Relaxed structures from a DFT study of As substituting for Si at the coincidence interface of Pnma NiSi(010) with Ta-terminated WC-type TaN(0001)

They can include metastable forms and reference structures, such as a clean host or a free molecule. Learned potentials proposed many of the starting structures, and made any amorphous part.

A slab (AsN57Ni72Si71Ta76), relaxed in r2SCAN with the first 58 atoms held:
277
Lattice="5.1101 5.5699 0 -15.3303 11.1397 0 0 0 34.4" pbc="T T F"
N -0.074 0.085 13.691
N -1.903 2.437 13.698
N 1.021 2.714 13.693
N -3.801 4.75 13.738
N -0.84 5.051 13.725
N 2.139 5.364 13.677
N 0.242 7.666 13.691
N -10.554 9.184 13.733
N -7.588 9.476 13.725
N -4.634 9.766 13.745
N -12.416 11.509 13.699
N -9.488 11.824 13.68
N -6.497 12.125 13.7
N -11.359 14.149 13.678
N -8.415 14.457 13.674
N -8.675 6.841 13.757
N -5.695 7.109 13.754
N -2.747 7.384 13.77
N -1.7 10.045 13.775
Ta 0.819 4.392 15.137
Ta 1.862 7.042 15.098
Ta -7.904 11.197 15.1
Ta -12.706 13.131 15.128
Ta -9.766 13.466 15.105
Ta -6.839 13.784 15.136
Ta -0.34 1.745 15.156
Ta -2.147 4.115 15.248
Ta 3.726 4.629 15.182
Ta -7.13 6.185 15.24
Ta -4.139 6.348 15.224
Ta -1.116 6.737 15.195
Ta -8.928 8.512 15.241
Ta -5.986 8.781 15.188
Ta -3.072 9.076 15.245
Ta -0.087 9.301 15.15
Ta -13.846 10.562 15.159
Ta -10.824 10.837 15.226
Ta -4.951 11.445 15.183
Si 2.403 5.701 17.246
Ni -6.505 12.171 17.19
Ni 1.123 1.718 17.268
Si -0.159 3.743 17.339
Ni 0.737 7.537 17.307
Si -10.601 8.76 17.346
Si -7.922 10.109 17.319
Si -12.514 11.301 17.301
Si -9.82 14.911 17.269
Ni -1.857 2.303 17.388
Si -2.525 5.937 17.367
Si -5.017 9.732 17.426
Si -2.6 10.581 17.409
Ni -8.991 12.522 17.361
Ni -11.563 13.456 17.361
Si -5.064 4.278 17.529
Ni -9.11 6.964 17.486
Ni -4.237 7.472 17.526
Ni -6.747 7.99 17.485
Ni -1.676 8.162 17.463
Ta -0.317 1.745 6.504
Ta -5.16 3.798 6.535
Ta -2.203 4.093 6.522
Ta 0.757 4.385 6.508
Ta 3.72 4.674 6.5
Ta -7.036 6.136 6.544
Ta -4.082 6.434 6.542
Ta -1.127 6.73 6.529
Ta 1.832 7.024 6.513
Ta -8.913 8.476 6.529
Ta -5.958 8.771 6.54
Ta -3.004 9.069 6.544
Ta -13.758 10.533 6.501
Ta -10.797 10.822 6.509
Ta -7.837 11.114 6.519
Ta -4.88 11.408 6.534
Ta -12.685 13.173 6.5
Ta -9.722 13.462 6.502
Ta -6.761 13.753 6.514
N -0.049 0.083 7.968
N -1.935 2.432 7.981
N 1.026 2.723 7.971
N -3.819 4.775 8.005
N -0.861 5.069 7.99
N 2.1 5.362 7.974
N -8.652 6.82 8.007
N -5.698 7.115 8.014
N -2.743 7.412 8.011
N 0.214 7.707 7.996
N -10.532 9.165 7.986
N -7.575 9.456 7.998
N -4.619 9.752 8.011
N -1.666 10.049 8.014
N -12.418 11.513 7.97
N -9.458 11.803 7.977
N -6.498 12.096 7.99
N -11.344 14.153 7.967
N -8.382 14.444 7.972
Ta -0.329 1.746 9.38
Ta -5.173 3.797 9.415
Ta -2.214 4.091 9.402
Ta 0.746 4.385 9.384
Ta 3.705 4.677 9.376
Ta -7.054 6.139 9.427
Ta -4.097 6.434 9.424
Ta -1.139 6.729 9.409
Ta 1.821 7.023 9.388
Ta -8.934 8.484 9.41
Ta -5.976 8.777 9.42
Ta -3.021 9.071 9.427
Ta -13.776 10.539 9.378
Ta -10.817 10.83 9.387
Ta -7.858 11.123 9.395
Ta -4.899 11.416 9.414
Ta -12.701 13.177 9.376
Ta -9.742 13.469 9.376
Ta -6.782 13.762 9.39
N -0.055 0.083 10.824
N -1.933 2.433 10.835
N 1.021 2.723 10.825
N 2.099 5.359 10.825
N -10.544 9.173 10.845
N -12.426 11.514 10.828
N -9.472 11.806 10.831
N -6.507 12.104 10.843
N -11.352 14.155 10.82
N -8.392 14.45 10.824
N -3.821 4.771 10.867
N -0.863 5.066 10.85
N -8.66 6.827 10.871
N -5.705 7.114 10.878
N -2.748 7.409 10.876
N 0.211 7.704 10.851
N -7.586 9.46 10.856
N -4.627 9.754 10.873
N -1.673 10.048 10.881
Ta -0.326 1.747 12.269
Ta -5.168 3.787 12.303
Ta -2.205 4.087 12.304
Ta 0.754 4.381 12.273
Ta 3.706 4.676 12.266
Ta -7.055 6.138 12.331
Ta -4.094 6.426 12.326
Ta -1.135 6.72 12.303
Ta 1.833 7.02 12.264
Ta -8.935 8.492 12.311
Ta -5.978 8.777 12.313
Ta -3.019 9.066 12.332
Ta -13.778 10.54 12.269
Ta -10.822 10.831 12.289
Ta -7.861 11.127 12.272
Ta -4.901 11.421 12.305
Ta -12.703 13.177 12.261
Ta -9.748 13.473 12.253
Ta -6.784 13.772 12.279
Si -0.545 1.055 18.806
Ni 3.729 4.475 18.802
Si 2.022 2.974 18.877
Ni -14.127 10.658 18.906
Si -7.922 13.856 18.859
Si -3.3 3.028 19.014
Ni -1.588 4.532 19.007
Ni 0.966 5.109 18.955
Si -0.669 6.732 18.994
Ni -11.553 10.014 19.026
Si -10.634 12.147 18.975
Ni -4.058 5.278 19.215
Si -5.771 6.775 19.166
Si -8.23 8.349 19.189
Si -3.16 8.528 19.224
Ni -6.533 9.999 19.184
Si -5.616 12.185 19.239
Ni -1.457 10.081 19.288
Ni -8.999 10.611 19.26
Ni -3.973 10.686 19.327
Ni 1.034 1.656 20.546
Ni -1.577 2.325 20.522
Si 2.677 5.701 20.508
Ni -11.697 13.507 20.533
Si -10.002 15.005 20.546
Si 0.105 3.827 20.6
Si -12.577 11.316 20.605
Ni 0.98 7.245 20.681
Ni -9.124 12.822 20.678
Si -2.412 5.775 20.78
Ni -1.548 7.94 20.827
Si -10.058 9.376 20.773
Si -7.453 11.271 20.844
Ni -6.623 13.469 20.813
Si -4.97 3.885 20.851
Si -7.487 5.743 20.945
Ni -9.188 7.214 20.93
Ni -4.114 7.262 20.9
Si -4.991 9.438 20.924
Ni -6.652 7.917 20.955
Si -0.586 1.066 22.188
Si 2.001 2.922 22.201
Ni 3.672 4.452 22.186
Si -3.119 2.924 22.324
Ni -1.437 4.437 22.334
Ni 1.108 5.108 22.259
Ni -11.668 10.06 22.347
Ni -14.208 10.731 22.255
Si -10.797 12.256 22.273
Si -8.254 14.141 22.334
Si -0.565 6.63 22.41
Ni -9.121 10.723 22.38
Ni -3.992 5.127 22.5
Si -3.118 8.512 22.548
Si -5.698 12.199 22.525
Si -5.681 6.642 22.603
Si -8.246 8.533 22.569
Ni -6.555 10.025 22.599
Ni -1.434 10.023 22.585
Ni -4 10.687 22.599
Ni 1.038 1.671 23.894
Ni -1.498 2.309 23.89
Si 0.187 3.82 23.94
Si 2.707 5.636 23.914
Ni -11.779 13.525 23.914
Si -10.102 15.067 23.927
Ni 1.072 7.192 24.001
Si -12.573 11.33 24.004
Ni -9.236 12.895 23.968
Si -2.351 5.705 24.091
Si -10.142 9.498 24.072
Si -7.598 11.358 24.139
Ni -6.687 13.553 24.073
Si -4.893 3.841 24.197
Ni -9.233 7.246 24.18
Ni -4.037 7.217 24.213
Ni -1.464 7.893 24.153
Si -7.519 5.701 24.308
Ni -6.647 7.891 24.289
Si -4.971 9.417 24.282
Si -0.641 0.998 25.483
Ni -14.2 10.761 25.54
Si -2.932 2.836 25.61
Ni -1.321 4.436 25.621
Ni 3.622 4.401 25.591
Ni 1.16 4.997 25.603
Si -8.288 14.21 25.648
Si -8.397 8.683 25.747
Ni -9.183 10.777 25.674
Si -10.726 12.451 25.655
Si 1.939 2.76 25.761
Si -0.409 6.58 25.776
Si -3.038 8.563 25.793
Ni -6.653 10.096 25.813
Ni -11.687 10.208 25.808
Si -5.817 12.272 25.778
Ni -3.887 5.032 25.898
Si -5.612 6.545 25.913
Ni -1.307 9.988 25.948
Ni -4.083 10.757 25.906
Ni -6.794 7.959 27.139
Ni 1.423 7.018 27.226
Ni 0.71 1.372 27.278
Ni -3.973 7.239 27.288
Ni -9.363 7.458 27.284
Ni -1.386 7.801 27.337
Si -12.546 11.684 27.323
Ni -6.901 13.569 27.328
Ni -11.591 13.811 27.339
Si 0.052 3.617 27.401
Si -2.238 5.772 27.442
Si -4.71 3.522 27.489
Si -7.641 5.991 27.522
Si -7.95 11.548 27.452
Si -10.345 15.873 27.509
Si 2.313 4.784 27.62
Si -5.102 9.24 27.57
Ni -2.4 3.579 27.717
Si -1.501 1.461 27.84
Ni -10.253 11.711 27.768
Ni -2.971 9.496 27.883
Ni -5.819 11.274 27.864
Si -9.211 13.737 27.891
As -10.36 9.441 27.963

A slab (AsN57Ni72Si71Ta76), relaxed in r2SCAN with the first 58 atoms held:
277
Lattice="5.1101 5.5699 0 -15.3303 11.1397 0 0 0 34.4" pbc="T T F"
N -0.074 0.085 13.691
N -1.903 2.437 13.698
N 1.021 2.714 13.693
N -3.801 4.75 13.738
N -0.84 5.051 13.725
N 2.139 5.364 13.677
N 0.242 7.666 13.691
N -10.554 9.184 13.733
N -7.588 9.476 13.725
N -4.634 9.766 13.745
N -12.416 11.509 13.699
N -9.488 11.824 13.68
N -6.497 12.125 13.7
N -11.359 14.149 13.678
N -8.415 14.457 13.674
N -8.675 6.841 13.757
N -5.695 7.109 13.754
N -2.747 7.384 13.77
N -1.7 10.045 13.775
Ta 0.819 4.392 15.137
Ta 1.862 7.042 15.098
Ta -7.904 11.197 15.1
Ta -12.706 13.131 15.128
Ta -9.766 13.466 15.105
Ta -6.839 13.784 15.136
Ta -0.34 1.745 15.156
Ta -2.147 4.115 15.248
Ta 3.726 4.629 15.182
Ta -7.13 6.185 15.24
Ta -4.139 6.348 15.224
Ta -1.116 6.737 15.195
Ta -8.928 8.512 15.241
Ta -5.986 8.781 15.188
Ta -3.072 9.076 15.245
Ta -0.087 9.301 15.15
Ta -13.846 10.562 15.159
Ta -10.824 10.837 15.226
Ta -4.951 11.445 15.183
Si 2.403 5.701 17.246
Ni -6.505 12.171 17.19
Ni 1.123 1.718 17.268
Si -0.159 3.743 17.339
Ni 0.737 7.537 17.307
Si -10.601 8.76 17.346
Si -7.922 10.109 17.319
Si -12.514 11.301 17.301
Si -9.82 14.911 17.269
Ni -1.857 2.303 17.388
Si -2.525 5.937 17.367
Si -5.017 9.732 17.426
Si -2.6 10.581 17.409
Ni -8.991 12.522 17.361
Ni -11.563 13.456 17.361
Si -5.064 4.278 17.529
Ni -9.11 6.964 17.486
Ni -4.237 7.472 17.526
Ni -6.747 7.99 17.485
Ni -1.676 8.162 17.463
As -7.372 9.507 4.582
Ta -0.315 1.75 6.506
Ta -5.16 3.799 6.534
Ta -2.197 4.09 6.522
Ta 0.76 4.386 6.512
Ta 3.72 4.684 6.501
Ta -7.049 6.132 6.542
Ta -4.058 6.423 6.548
Ta -1.111 6.726 6.533
Ta 1.835 7.023 6.515
Ta -8.945 8.446 6.498
Ta -5.903 8.729 6.529
Ta -13.76 10.543 6.504
Ta -10.809 10.837 6.514
Ta -7.865 11.159 6.498
Ta -4.911 11.4 6.524
Ta -12.685 13.181 6.5
Ta -9.729 13.48 6.511
Ta -6.775 13.768 6.528
Ta -2.988 9.064 6.55
N -0.048 0.088 7.972
N -1.932 2.433 7.984
N 1.028 2.725 7.974
N -3.813 4.772 8.008
N -0.856 5.069 7.993
N 2.102 5.364 7.977
N -8.663 6.809 7.995
N -5.69 7.096 8.025
N -2.735 7.408 8.015
N 0.218 7.708 7.998
N -10.544 9.167 7.989
N -7.579 9.452 7.956
N -4.611 9.746 8.019
N -1.664 10.051 8.012
N -12.415 11.516 7.971
N -9.476 11.815 7.985
N -6.5 12.098 7.995
N -11.346 14.16 7.971
N -8.388 14.451 7.978
Ta -0.328 1.748 9.382
Ta -5.171 3.797 9.416
Ta -2.211 4.091 9.404
Ta 0.747 4.386 9.387
Ta 3.705 4.68 9.378
Ta -7.055 6.137 9.424
Ta -4.095 6.431 9.428
Ta -1.136 6.728 9.412
Ta 1.823 7.024 9.39
Ta -8.934 8.483 9.394
Ta -5.975 8.772 9.415
Ta -3.02 9.07 9.43
Ta -13.776 10.542 9.381
Ta -10.818 10.83 9.389
Ta -7.861 11.12 9.385
Ta -4.902 11.414 9.409
Ta -12.7 13.18 9.378
Ta -9.744 13.473 9.382
Ta -6.784 13.761 9.396
N -0.055 0.085 10.827
N -1.932 2.433 10.838
N 1.022 2.724 10.827
N 2.1 5.36 10.827
N -10.542 9.172 10.844
N -7.588 9.459 10.847
N -12.425 11.515 10.83
N -9.471 11.806 10.831
N -6.509 12.101 10.842
N -11.353 14.157 10.822
N -8.393 14.452 10.828
N -3.819 4.77 10.868
N -0.862 5.066 10.853
N -8.662 6.826 10.866
N -5.706 7.112 10.877
N -2.747 7.408 10.88
N 0.212 7.704 10.852
N -4.628 9.753 10.871
N -1.673 10.048 10.881
Ta -0.326 1.747 12.27
Ta -5.168 3.788 12.304
Ta -2.205 4.087 12.305
Ta 0.755 4.382 12.275
Ta 3.706 4.677 12.268
Ta -7.056 6.138 12.329
Ta -4.094 6.426 12.327
Ta -1.135 6.72 12.304
Ta 1.833 7.021 12.265
Ta -8.935 8.492 12.306
Ta -5.978 8.777 12.31
Ta -3.019 9.066 12.332
Ta -13.777 10.54 12.271
Ta -10.822 10.83 12.289
Ta -7.862 11.126 12.268
Ta -4.901 11.421 12.303
Ta -12.702 13.177 12.262
Ta -9.748 13.473 12.255
Ta -6.784 13.771 12.279
Si -0.544 1.052 18.806
Ni 3.728 4.472 18.801
Si 2.018 2.972 18.878
Ni -14.127 10.654 18.913
Si -7.936 13.864 18.867
Si -3.296 3.027 19.01
Ni -1.584 4.528 19.002
Ni 0.97 5.105 18.955
Si -0.665 6.725 18.985
Ni -11.554 10.016 19.03
Si -10.631 12.15 18.979
Ni -4.052 5.279 19.208
Si -5.771 6.776 19.165
Si -8.23 8.357 19.191
Si -3.158 8.539 19.215
Ni -6.534 10.01 19.189
Si -5.622 12.194 19.241
Ni -1.454 10.085 19.285
Ni -8.994 10.62 19.269
Ni -3.978 10.693 19.324
Ni -1.576 2.321 20.52
Si 2.677 5.697 20.51
Ni -11.702 13.512 20.529
Ni 1.03 1.655 20.552
Si 0.105 3.826 20.602
Si -12.579 11.316 20.612
Si -10.007 15.008 20.558
Ni 0.983 7.241 20.674
Ni -9.128 12.828 20.696
Si -4.954 3.877 20.836
Si -2.4 5.774 20.771
Ni -1.537 7.937 20.81
Si -10.066 9.387 20.777
Ni -6.627 13.481 20.81
Si -7.492 5.75 20.934
Ni -9.195 7.225 20.927
Ni -4.102 7.262 20.873
Si -4.993 9.446 20.925
Si -7.453 11.281 20.863
Ni -6.649 7.925 20.957
Si -0.594 1.071 22.2
Si 1.992 2.922 22.21
Ni 3.66 4.456 22.194
Si -3.113 2.911 22.326
Ni -1.433 4.437 22.333
Ni 1.103 5.108 22.262
Ni -14.214 10.737 22.264
Si -10.813 12.277 22.28
Si -0.561 6.639 22.413
Ni -11.668 10.07 22.366
Ni -9.141 10.732 22.394
Si -8.235 14.14 22.359
Ni -3.968 5.116 22.484
Si -3.095 8.506 22.518
Ni -1.413 10.007 22.547
Si -5.657 6.613 22.557
Si -8.253 8.534 22.564
Ni -6.558 10.039 22.618
Ni -3.994 10.703 22.58
Si -5.698 12.241 22.553
Ni 1.018 1.684 23.909
Ni -1.504 2.313 23.902
Si 2.689 5.622 23.933
Ni -11.799 13.54 23.932
Si -10.131 15.072 23.919
Si 0.176 3.834 23.963
Ni 1.067 7.192 24.012
Si -12.576 11.363 23.993
Ni -9.247 12.911 23.976
Si -2.332 5.703 24.091
Si -10.136 9.475 24.085
Si -7.602 11.412 24.096
Si -4.893 3.843 24.186
Si -7.477 5.719 24.244
Ni -4.019 7.2 24.177
Ni -9.226 7.261 24.184
Ni -6.619 7.863 24.2
Ni -1.462 7.898 24.163
Si -4.904 9.361 24.186
Ni -6.686 13.552 24.18
Si -0.682 0.997 25.505
Ni -6.603 10.004 25.539
Ni -14.218 10.778 25.497
Si -2.933 2.844 25.619
Ni 3.603 4.403 25.627
Ni 1.144 5.002 25.638
Ni -9.178 10.756 25.627
Ni -1.326 4.458 25.654
Si -10.726 12.457 25.666
Si -8.328 14.246 25.676
Si 1.924 2.738 25.819
Si -0.431 6.604 25.819
Si -8.308 8.614 25.765
Si -3.07 8.589 25.785
Ni -11.703 10.224 25.788
Ni -4.055 10.767 25.75
Ni -3.89 5.051 25.866
Si -5.57 6.616 25.904
Ni -1.322 10.026 25.926
Si -5.935 12.114 25.943
Ni 1.399 7.045 27.239
Ni -9.344 7.28 27.206
Ni -6.669 8.07 27.207
Ni -6.787 13.677 27.227
Ni 0.615 1.283 27.315
Ni -4.008 7.341 27.33
Ni -1.473 7.888 27.329
Si -12.627 11.689 27.347
Si -4.742 3.548 27.441
Si 0.039 3.606 27.441
Si -7.499 6.005 27.373
Si -9.999 9.423 27.417
Ni -11.56 13.812 27.369
Si -10.104 15.602 27.417
Si -2.321 5.84 27.455
Ni -7.564 11.255 27.497
Si -5.462 9.963 27.566
Ni -2.447 3.627 27.715
Si 2.27 4.749 27.667
Ni -10.433 11.554 27.713
Ni -3.269 9.622 27.81
Si -8.996 13.23 27.808
Si -1.553 1.507 27.883
